{"compound": "amorphous 3:1:1 indium-gallium-zinc oxide", "system": "O atom (bonded to 3 In at 2.03 to 2.10 Å), pristine structure from quench run 2", "method": "HSE06 on r²SCAN geometries", "remark": "such values missed their lab check; a learned potential made the glass", "¹⁷O quadrupole coupling C_Q (eQV_zz/h) [MHz]": 5.22}
{"compound": "amorphous InGaZnO4", "system": "O atom (bonded to 2 In and 2 Ga; 2.70 Å from the defect) at an O vacancy holding one H (charge +1; as H on metal; the missing O was bonded to 3 In and 1 Zn; nearest metals In at 2.1 Å, In at 2.3 Å, In at 2.4 Å, Zn at 2.4 Å and Zn at 3.0 Å)", "method": "LAK on r²SCAN geometries", "remark": "such values missed their lab check; a learned potential made the glass", "¹⁷O quadrupole coupling C_Q (eQV_zz/h) [MHz]": 1.89}
{"compound": "amorphous 2:2:1 indium-gallium-zinc oxide", "system": "O atom (bonded to 2 In and 1 Ga; to 1 In and 2 Ga without the defect; 3.38 Å from the defect) at interstitial H (charge -1; as H on metal; nearest metals Zn at 1.6 Å, In at 2.1 Å, Ga at 2.7 Å, In at 2.8 Å and In at 3.3 Å)", "method": "DFT (r2SCAN)", "remark": "such values missed their lab check; a learned potential made the glass; usually not the lowest form at this charge; includes a lasting rearrangement of the glass", "¹⁷O quadrupole coupling C_Q (eQV_zz/h) [MHz]": -4.34, "quadrupole asymmetry parameter η": 0.38}
{"compound": "amorphous In-Ga oxide (In:Ga = 2:1)", "system": "O atom (bonded to 1 In and 2 Ga; 2.93 Å from the defect) at an O vacancy holding one H (charge +1; as H on metal; the missing O was bonded to 1 In and 2 Ga; nearest metals Ga at 2.1 Å, Ga at 2.5 Å, In at 3.1 Å, Ga at 3.2 Å and Ga at 3.6 Å)", "method": "DFT (r2SCAN)", "remark": "such values missed their lab check; a learned potential made the glass", "¹⁷O quadrupole coupling C_Q (eQV_zz/h) [MHz]": 6.91, "quadrupole asymmetry parameter η": 0.15}
{"compound": "amorphous 3:1:2 indium-gallium-zinc oxide", "system": "O atom (bonded to 1 In, 1 Ga and 1 Zn; 3.55 Å from the defect) at interstitial H (charge -1; as a hydroxyl; nearest metals Zn at 2.2 Å, In at 2.5 Å, In at 2.7 Å, Ga at 3.3 Å and Ga at 3.3 Å)", "method": "HSE06 on r²SCAN geometries", "remark": "such values missed their lab check; a learned potential made the glass; the structure isn't a minimum in HSE06; it may ionize in a larger cell; metals trap two of the electrons, and in HSE06 such forms are almost never as stable as charge +1; includes a lasting rearrangement of the glass", "¹⁷O quadrupole coupling C_Q (eQV_zz/h) [MHz]": 4.68}
{"compound": "amorphous Ga2O3", "system": "O atom (bonded to 3 Ga; 3.30 Å from the defect) at interstitial H (charge +1; as a hydroxyl; nearest metals Ga at 2.5 Å, Ga at 2.6 Å, Ga at 2.6 Å, Ga at 3.2 Å and Ga at 3.3 Å)", "method": "LAK on r²SCAN geometries", "remark": "such values missed their lab check; a learned potential made the glass", "¹⁷O quadrupole coupling C_Q (eQV_zz/h) [MHz]": 3.06}
{"compound": "amorphous In-Ga-Zn oxide (In:Ga:Zn = 1:3:6)", "system": "O atom (bonded to 2 Ga and 1 Zn; 2.44 Å from the defect) at interstitial H (charge -1; as H on metal; nearest metals Ga at 1.7 Å, Zn at 1.8 Å, Ga at 2.2 Å, Ga at 2.6 Å and In at 3.5 Å)", "method": "LAK on r²SCAN geometries", "remark": "such values missed their lab check; a learned potential made the glass; usually not the lowest form at this charge; the sign means little, as η is near 1", "¹⁷O quadrupole coupling C_Q (eQV_zz/h) [MHz]": 4.06}
{"compound": "amorphous Ga-Zn mixed oxide with a molar Ga-to-Zn ratio of 1:1", "system": "O atom (bonded to 2 Ga and 1 Zn; 3.14 Å from the defect) at an O vacancy (charge +2; the missing O was bonded to 2 Ga and 2 Zn; nearest metals Ga at 2.5 Å, Zn at 2.6 Å, Zn at 3.0 Å, Ga at 3.1 Å and Zn at 3.1 Å)", "method": "LAK on r²SCAN geometries", "remark": "such values missed their lab check; a learned potential made the glass", "¹⁷O quadrupole coupling C_Q (eQV_zz/h) [MHz]": 4.35}
{"compound": "amorphous In-Ga mixed oxide with a molar In-to-Ga ratio of 1:5", "system": "O atom (bonded to 1 In and 2 Ga; 3.32 Å from the defect) at an O vacancy (charge +2; the missing O was bonded to 1 In and 2 Ga; nearest metals Ga at 2.0 Å, In at 2.4 Å, Ga at 2.5 Å, Ga at 3.4 Å and Ga at 3.7 Å)", "method": "DFT (r2SCAN)", "remark": "such values missed their lab check; a learned potential made the glass; the structure isn't a minimum in HSE06; includes a lasting rearrangement of the glass", "¹⁷O quadrupole coupling C_Q (eQV_zz/h) [MHz]": 5.06, "quadrupole asymmetry parameter η": 0.76}
{"compound": "amorphous In-Ga oxide (In:Ga = 3:1)", "system": "O atom (bonded to 2 In and 1 Ga; to 3 In and 1 Ga without the defect; 2.82 Å from the defect) at an O vacancy (charge +2; the missing O was bonded to 2 In and 2 Ga; nearest metals In at 2.2 Å, Ga at 2.4 Å, In at 2.5 Å, Ga at 2.6 Å and Ga at 3.4 Å)", "method": "DFT (r2SCAN)", "remark": "such values missed their lab check; a learned potential made the glass; includes a lasting rearrangement of the glass", "¹⁷O quadrupole coupling C_Q (eQV_zz/h) [MHz]": -5.16, "quadrupole asymmetry parameter η": 0.70}
{"compound": "amorphous In-Ga-Zn oxide (In:Ga:Zn = 5:1:6)", "system": "O atom (bonded to 1 In and 3 Zn; 3.23 Å from the defect) at interstitial H (charge +1; as a hydroxyl; nearest metals Zn at 2.2 Å, Zn at 2.3 Å, Zn at 2.4 Å, In at 2.8 Å and In at 2.9 Å)", "method": "HSE06 on r²SCAN geometries", "remark": "such values missed their lab check; a learned potential made the glass", "¹⁷O quadrupole coupling C_Q (eQV_zz/h) [MHz]": 1.20}
{"compound": "amorphous 4:2:3 indium-gallium-zinc oxide", "system": "O atom (bonded to 2 In and 1 Ga; 2.87 Å from the defect) at an O vacancy holding one H (charge +1; as H on metal; the missing O was bonded to 3 In; nearest metals In at 2.0 Å, In at 2.2 Å, In at 2.2 Å, Ga at 3.0 Å and Zn at 3.1 Å)", "method": "LAK on r²SCAN geometries", "remark": "such values missed their lab check; a learned potential made the glass", "¹⁷O quadrupole coupling C_Q (eQV_zz/h) [MHz]": 4.21}
{"compound": "amorphous Ga-Zn oxide (Ga:Zn = 2:1)", "system": "O atom (bonded to 3 Ga; 3.03 Å from the defect) at an O vacancy (charge +2; the missing O was bonded to 2 Ga and 2 Zn; nearest metals Ga at 1.8 Å, Zn at 2.3 Å, Zn at 2.6 Å, Ga at 2.6 Å and Zn at 3.0 Å)", "method": "DFT (r2SCAN)", "remark": "such values missed their lab check; a learned potential made the glass; includes a lasting rearrangement of the glass", "¹⁷O quadrupole coupling C_Q (eQV_zz/h) [MHz]": 5.93, "quadrupole asymmetry parameter η": 0.31}
{"compound": "amorphous Ga-Zn mixed oxide with a molar Ga-to-Zn ratio of 1:2", "system": "O atom (bonded to 2 Ga and 2 Zn; 3.49 Å from the defect) at interstitial H (charge +1; as a hydroxyl; nearest metals Zn at 2.3 Å, Ga at 2.4 Å, Ga at 2.8 Å, Zn at 3.0 Å and Zn at 3.1 Å)", "method": "DFT (r2SCAN)", "remark": "such values missed their lab check; a learned potential made the glass; includes a lasting rearrangement of the glass", "¹⁷O quadrupole coupling C_Q (eQV_zz/h) [MHz]": 3.86, "quadrupole asymmetry parameter η": 0.71}
{"compound": "amorphous 2:1:1 indium-gallium-zinc oxide", "system": "O atom (bonded to 1 In, 1 Ga and 2 Zn; 2.97 Å from the defect) at an O vacancy holding two H (charge +2; as one H on metal and a hydroxyl; the missing O was bonded to 2 In and 2 Zn; nearest metals Zn at 1.9 Å, In at 2.2 Å, In at 2.2 Å, Zn at 2.6 Å and Zn at 3.5 Å)", "method": "DFT (r2SCAN)", "remark": "such values missed their lab check; a learned potential made the glass", "¹⁷O quadrupole coupling C_Q (eQV_zz/h) [MHz]": 0.83, "quadrupole asymmetry parameter η": 0.68}
{"compound": "amorphous In-Zn mixed oxide with a molar In-to-Zn ratio of 1:1", "system": "O atom (bonded to 2 In and 1 Zn; 3.06 Å from the defect) at interstitial H (charge +1; as a hydroxyl; nearest metals In at 2.5 Å, In at 2.6 Å, In at 2.9 Å, In at 3.2 Å and Zn at 3.2 Å)", "method": "LAK on r²SCAN geometries", "remark": "such values missed their lab check; a learned potential made the glass; includes a lasting rearrangement of the glass", "¹⁷O quadrupole coupling C_Q (eQV_zz/h) [MHz]": -2.49}
{"compound": "amorphous 1:1:2 indium-gallium-zinc oxide", "system": "O atom (bonded to 1 In, 1 Ga and 1 Zn; 2.87 Å from the defect) at an O vacancy (charge 0; the missing O was bonded to 2 Ga and 1 Zn; nearest metals Ga at 1.6 Å, Ga at 1.6 Å, Zn at 2.4 Å, Zn at 3.2 Å and Zn at 3.6 Å)", "method": "LAK on r²SCAN geometries", "remark": "such values missed their lab check; a learned potential made the glass", "¹⁷O quadrupole coupling C_Q (eQV_zz/h) [MHz]": -2.96}
{"compound": "amorphous Ga-Zn mixed oxide with a molar Ga-to-Zn ratio of 5:1", "system": "O atom (bonded to 3 Ga and 1 Zn; 2.75 Å from the defect) at an O vacancy (charge +2; the missing O was bonded to 2 Ga and 2 Zn; nearest metals Ga at 2.2 Å, Ga at 2.4 Å, Zn at 2.5 Å, Zn at 2.7 Å and Ga at 3.0 Å)", "method": "LAK on r²SCAN geometries", "remark": "such values missed their lab check; a learned potential made the glass; includes a lasting rearrangement of the glass; the sign means little, as η is near 1", "¹⁷O quadrupole coupling C_Q (eQV_zz/h) [MHz]": 1.23}
{"compound": "amorphous 1:2:1 indium-gallium-zinc oxide", "system": "O atom (bonded to 1 In, 1 Ga and 1 Zn at 1.81 to 2.25 Å), pristine structure from quench run 3", "method": "r²SCAN with semicore states", "remark": "such values missed their lab check; a learned potential made the glass; the sign means little, as η is near 1", "¹⁷O quadrupole coupling C_Q (eQV_zz/h) [MHz]": 4.24}
{"compound": "amorphous Ga-Zn oxide (Ga:Zn = 1:5)", "system": "O atom (bonded to 4 Zn; 3.23 Å from the defect) at an O vacancy (charge +2; the missing O was bonded to 1 Ga and 3 Zn; nearest metals Zn at 2.3 Å, Zn at 2.4 Å, Ga at 2.7 Å, Zn at 2.7 Å and Zn at 3.2 Å)", "method": "LAK on r²SCAN geometries", "remark": "such values missed their lab check; a learned potential made the glass", "¹⁷O quadrupole coupling C_Q (eQV_zz/h) [MHz]": 2.08}
{"compound": "amorphous 10:1:1 indium-gallium-zinc oxide", "system": "O atom (bonded to 4 In; 2.96 Å from the defect) at an O vacancy holding one H (charge -1; as H on metal; the missing O was bonded to 4 In; nearest metals In at 2.2 Å, In at 2.2 Å, In at 2.2 Å, In at 2.3 Å and In at 3.6 Å)", "method": "LAK on r²SCAN geometries", "remark": "such values missed their lab check; a learned potential made the glass; it may ionize in a larger cell; metals trap two of the electrons, and in HSE06 such forms are almost never as stable as charge +1", "¹⁷O quadrupole coupling C_Q (eQV_zz/h) [MHz]": 1.97}
{"compound": "amorphous 2:1:2 indium-gallium-zinc oxide", "system": "O atom (bonded to 2 In and 2 Zn at 1.94 to 2.22 Å), pristine structure from quench run 2", "method": "HSE06 on r²SCAN geometries", "remark": "such values missed their lab check; a learned potential made the glass", "¹⁷O quadrupole coupling C_Q (eQV_zz/h) [MHz]": -3.80}
{"compound": "amorphous 1:3:2 indium-gallium-zinc oxide", "system": "O atom (bonded to 1 In, 1 Ga and 1 Zn; 3.58 Å from the defect) at an O vacancy holding two H (charge +2; as one H on metal and a hydroxyl; the missing O was bonded to 2 In and 1 Ga; nearest metals Ga at 1.9 Å, In at 2.1 Å, In at 2.2 Å, Ga at 3.2 Å and Ga at 3.2 Å)", "method": "HSE06 on r²SCAN geometries", "remark": "such values missed their lab check; a learned potential made the glass", "¹⁷O quadrupole coupling C_Q (eQV_zz/h) [MHz]": -5.63}
{"compound": "amorphous In-Zn mixed oxide with a molar In-to-Zn ratio of 1:3", "system": "O atom (bonded to 2 In and 2 Zn at 2.00 to 2.16 Å), pristine structure from quench run 3", "method": "LAK on r²SCAN geometries", "remark": "such values missed their lab check; a learned potential made the glass", "¹⁷O quadrupole coupling C_Q (eQV_zz/h) [MHz]": 2.41}